DFT results

AlAs (Cmc21), neutral As vacancy, under -1% of biaxial strain in the (10-10) plane, 32-atom cell, Al-rich by GGA-PBE (remark: doubtful: it includes the strain energy of another functional's geometry) -> energy of formation 2.73 eV
Sn3Mg2O8 (P6_3mc, No. 186), neutral vacancy on the O sublattice (V_{O}) (next to 3 Sn), vs. pure elements, 26 atoms/cell by r²SCAN -> energy of formation 4.37 eV
ordered Hf0.5Zr0.5O2 (P-4m2, No. 115), neutral vacancy on the Zr sublattice (V_{Zr}), 24 atoms per supercell by PBE0@PBE -> theoretical widest gap in the density of states around EF 3.449 eV, theoretical energy gap between occupied and unoccupied states 2.265 eV, total spin moment ms of the cell 4 Bohr magnetons, largest local magnetic moment (spin contribution) 0.416 Bohr magnetons
oP10-FeB4(010) surface, film thickness 7.9 Å by r2SCAN+rVV10 -> density of states within about 0.2 eV of the Fermi energy 0.298 states/eV per atom, DOS spin polarization near EF -31.43 %, largest local magnetic moment (spin contribution) 1.134 Bohr magnetons
ordered Na1.5Li1.5Sb(11-20) surface (P3m1, No. 156), film thickness 12.7 Å by GGA-PBE -> E_surf 0.33 J m-2
zinc-blende SiGe (F-43m), (110) surface, 3.9 Å film, hydrogen-capped by LDA -> surface energy referenced to the bulk and molecular H2 0.169 J m-2
SnNbS2Se2 (Pm, No. 6), two-dimensional crystal, 1L by MACE-MPA-0 (machine-learned potential) (remark: doubtful: it includes the strain energy of another functional's geometry) -> heat of formation -0.58 eV atom⁻¹
Al4TaTi (Amm2, No. 38), Ge-for-Al substitution (Ge_{Al}) (site 3 of 4), 1/24 substitution by r²SCAN (remark: doubtful: it includes the strain energy of another functional's geometry) -> substitutional energy 0.61 eV
Sb2SSeTe (R3m, No. 160), Zn-for-Sb substitution (Zn_{Sb}) (3-fold site), 1/14 substitution by PBE+D3(BJ) -> a-axis lattice constant 4.032 angstrom, lattice parameter c 28.47 angstrom, mean dopant-site bond length (CN = 3) 2.313 angstrom, relative change in mean atomic volume -0.959 %
ordered Sn0.25Si0.75(11-20) surface (P3m1, No. 156), hydrogen-terminated film, 4.0 Å thick by HSE -> theoretical band gap 3.51 eV
Zr4Hf4C3N5 (P1, No. 1) by GGA-PBE -> density of states within about 0.4 eV of the Fermi energy 0.259 states/eV per atom
TiSSe (P3m1, No. 156), two-dimensional crystal, 4L by PBE+D3(BJ) -> energy of cleavage 0.56 J m-2